First-principles data

compound & symmetry & system & method & remark & result \\
\hline
Ti$_3$Nb(010) surface & Amm2, orthorhombic & t$_{film}$ = 6.3 Å & r2SCAN & - & mean distance to the closest neighbouring atom 2.704 angstrom; distance between the top and bottom atomic planes of the slab 4.520 angstrom; shortest interatomic distance d$_{min}$ 2.693 angstrom \\
hexagonal Ti$_3$Sn(10$\bar{1}$0) surface & - & t$_{film}$ = 10.1 Å & BEEF-vdW & - & WF 4.43 eV \\
Y3Fe2B2N3 & I4/mmm & (100) surface, 3.4 Å film & HSE06 & doubtful: it includes the strain energy of another functional's geometry & surface energy per unit area 1.88 J m⁻² \\
In3Al2P4As & C2 & (100) surface, 4.5 Å film & r2SCAN & - & ionization potential (IP) 5.54 eV \\
SrMgGe & Pnma, orthorhombic & P$_{\mathrm{Ge}}$ center, site fraction 1/8 & r2SCAN & - & substitution energy E$_{sub}$ -0.53 eV \\
CoAuIn(11$\bar{2}$0) surface & P3m1, trigonal & t$_{film}$ = 6.7 Å & r2SCAN & - & density of states within about 0.2 eV of the Fermi energy 0.473 states/eV per atom; near-E$_F$ spin polarization -44.06 %; maximum atom-resolved spin moment 1.934 Bohr magnetons \\
Ca2H3Br & P-3m1 & (11-20) surface, 11.6 Å film & BLYP & - & ionization potential (IP) 3.17 eV \\
CrCo5Ga4 & P4/mmm & (110) surface, 8.0 Å film & HSE06 & - & density of states within about 0.2 eV of the Fermi energy 0.218 states/eV per atom; near-E$_F$ spin polarization 15.20 %; maximum atom-resolved spin moment 2.891 Bohr magnetons \\
ScGeTe$_3$ & P2$_1$/m, monoclinic & - & r²SCAN+rVV10 & - & density of states within about 0.2 eV of the Fermi energy 0.380 states/eV per atom \\
Rh$_5$PdSe$_8$ & F222, orthorhombic & - & PBEsol & - & density of states within about 0.4 eV of the Fermi energy 0.528 states/eV per atom \\
PtPd$_3$Bi$_8$ & R$\bar{3}$, rhombohedral & - & PBEsol & - & density of states within about 0.4 eV of the Fermi energy 0.446 states/eV per atom \\
Zr$_4$NiCu(101) surface & P4/mcc, tetragonal & t$_{film}$ = 6.0 Å & PET-OMat-S (machine-learned potential) & - & surface energy per unit area 1.58 J m⁻² \\
Mg$_2$Cd$_2$SeTe$_3$ & Pmm2, orthorhombic & P$_{\mathrm{Te}}$ center (site 1 of 2), site fraction 1/12 & TASK & - & calculated largest gap near E$_F$ 2.703 eV; calculated energy gap between occupied and unoccupied states 0.000 eV \\
Ag$_3$TeSe$_4$ & Pmn2$_1$, orthorhombic & - & r²SCAN+SOC & - & density of states within about 0.4 eV of the Fermi energy 0.410 states/eV per atom \\
ordered TiIn$_{0.8}$Al$_{0.2}$(101) surface & P4/mmm, tetragonal & t$_{film}$ = 11.6 Å & HSE06 & - & calculated band gap E$_g$ 0.00 eV \\
Li2BrI & I-42d & (110) surface, 4.3 Å film & r²SCAN+D4 & - & conduction band minimum below the vacuum level 1.67 eV \\